formula & symmetry & system & functional & remark & result \\
\hline
Zr2CN & P4/mmm & +3% uniaxial strain along [001], other dimensions held & MACE-MPA-0 (machine-learned potential) & - & E(ε) − E(0) 16.68 meV/atom; σ$_{uniaxial}$ (tensile > 0) 13.33 GPa \\
Nb$_{3}$W$_{3}$C$_{2}$N$_{4}$ & Cm & biaxial ε$_{∥}$ = +0.75%, (001) plane & SevenNet-0 (machine-learned potential) & - & E(ε) − E(0) 0.953 meV/atom; average in-plane stress (tensile positive) 1.939 GPa \\
Sn$_{2}$Sb$_{2}$Te$_{5}$ & R3m & biaxial ε$_{∥}$ = +2%, (0001) plane & LDA & - & E(ε) − E(0) 5.531 meV/atom; average in-plane stress (tensile positive) 1.369 GPa \\
GaAl & R$\bar{3}$m & biaxial ε$_{∥}$ = -3%, (10$\bar{1}$0) plane & LDA & doubtful & E(ε) − E(0) 4.268 meV/atom \\
Sr$_{6}$PbSnO$_{2}$ & P4/mmm & +1% strain applied along the [100] axis & MACE-MPA-0+D3(BJ) (machine-learned potential) & - & E(ε) − E(0) 0.666 meV/atom; σ$_{uniaxial}$ (tensile > 0) 0.784 GPa \\
Mo3Cr3Si2 & R32 & -3% uniaxial strain along [0001] & CHGNet 0.3.0 (machine-learned potential) & - & E(ε) − E(0) 6.211 meV/atom; σ$_{uniaxial}$ (tensile > 0) -4.490 GPa \\
zinc-blende GaSb & F-43m & +1.6% uniaxial strain along [001], other dimensions held & PBEsol & - & E(ε) − E(0) 1.457 meV/atom; σ$_{uniaxial}$ (tensile > 0) 1.204 GPa \\
Fe$_{4}$CoNi$_{3}$ & I4/mmm & ε = +3% along [001], all other strain components zero & SevenNet-0 (machine-learned potential) & - & E(ε) − E(0) 6.282 meV/atom; σ$_{uniaxial}$ (tensile > 0) 5.963 GPa \\
HfSSe & P2/m & biaxial ε$_{∥}$ = +2.25%, (100) plane & PET-OMat-S+D3(BJ) (machine-learned potential) & - & E(ε) − E(0) 10.64 meV/atom; average in-plane stress (tensile positive) 3.178 GPa \\
trigonal lithium metaniobate & - & ε = +2.4% along [0001], all other strain components zero & PET-MAD-S 1.6+D3(BJ) (machine-learned potential) & - & E(ε) − E(0) 4.314 meV/atom; σ$_{uniaxial}$ (tensile > 0) 5.397 GPa \\
Na$_{2}$LiF$_{3}$ & P$\bar{3}$m1 & biaxial ε$_{∥}$ = -1%, (0001) plane & PBEsol+D3(BJ) & - & E(ε) − E(0) 0.678 meV/atom; average in-plane stress (tensile positive) -1.077 GPa \\
hcp lanthanum metal & P6$_{3}$/mmc & biaxial ε$_{∥}$ = -1.6%, (0001) plane & LDA & doubtful & E(ε) − E(0) 3.071 meV/atom \\
ZnSnBi$_{2}$ & R3m & applied [11$\bar{2}$0]–[0001] shear of +3% & PET-MAD-S 1.6 (machine-learned potential) & - & E(ε) − E(0) 1.232 meV/atom; shear stress τ 0.392 GPa \\
rutile SnO2 & P42/mnm & +1.2% biaxial strain in the (110) plane & PBEsol & - & E(ε) − E(0) 5.194 meV/atom; average in-plane stress (tensile positive) 5.832 GPa \\
SnSeN$_{2}$S & I$\bar{4}$m2 & +1% strain applied along the [110] axis & PBEsol & - & E(ε) − E(0) 0.469 meV/atom; σ$_{uniaxial}$ (tensile > 0) 1.090 GPa \\
ZnTe & F-43m & +1% biaxial strain in the (001) plane & PBE & - & E(ε) − E(0) 0.994 meV/atom; average in-plane stress (tensile positive) 0.594 GPa \\
GeSiCSn & R3m & -2% strain applied along the [0001] axis & MACE-MPA-0 (machine-learned potential) & - & E(ε) − E(0) 3.456 meV/atom; σ$_{uniaxial}$ (tensile > 0) -2.945 GPa \\
Ga$_{5}$Al$_{2}$P$_{2}$As$_{5}$ & R3m & +3% strain applied along the [1$\bar{1}$00] axis & PBE & - & E(ε) − E(0) 6.742 meV/atom; σ$_{uniaxial}$ (tensile > 0) 3.227 GPa \\
Ni$_{3}$GeSi$_{2}$ & Pm & +1% strain applied along the [001] axis & SevenNet-0 (machine-learned potential) & - & E(ε) − E(0) 0.128 meV/atom; σ$_{uniaxial}$ (tensile > 0) 0.342 GPa \\
Zr$_{2}$GeSiO$_{8}$ & I$\bar{4}$ & +0.8% strain applied along the [100] axis & rigid-ion Morse (force field) & - & E(ε) − E(0) 0.768 meV/atom; σ$_{uniaxial}$ (tensile > 0) 3.006 GPa \\
beta-moly disilicide & - & biaxial ε$_{∥}$ = +1%, (0001) plane & PET-OMat-S (machine-learned potential) & - & E(ε) − E(0) 2.970 meV/atom; average in-plane stress (tensile positive) 3.410 GPa \\
CdHgS$_{2}$ & P3m1 & biaxial ε$_{∥}$ = +2.4%, (10$\bar{1}$0) plane & PBEsol & - & E(ε) − E(0) 6.751 meV/atom; average in-plane stress (tensile positive) 1.885 GPa \\
In$_{4}$AlP$_{5}$ & R3m & biaxial ε$_{∥}$ = -1%, (0001) plane & LDA & - & E(ε) − E(0) 2.316 meV/atom; average in-plane stress (tensile positive) -1.578 GPa \\
FeNiP & Pm & -1% biaxial strain in the (010) plane & PET-OMat-S (machine-learned potential) & - & E(ε) − E(0) 2.017 meV/atom; average in-plane stress (tensile positive) -2.895 GPa \\